Within DFT (PBEsol), a neutral H interstitial in HCrO2 (space group Cc) (32-atom cell, from the pure elements) (remark: doubtful: it relaxed to a cell whose proportions differ from the given one's by over 8%) is found to have a defect formation energy of 1.93 eV.
Within DFT (PBEsol), a neutral N vacancy (next to 1 Al, 1 Ga and 2 In) in indium gallium aluminum nitride (In3Ga2AlN6) (space group P2, monoclinic) (24-atom cell, from the pure elements) (remark: doubtful: it relaxed to a cell whose proportions differ from the given one's by over 8%) is found to have a defect formation energy of 2.67 eV.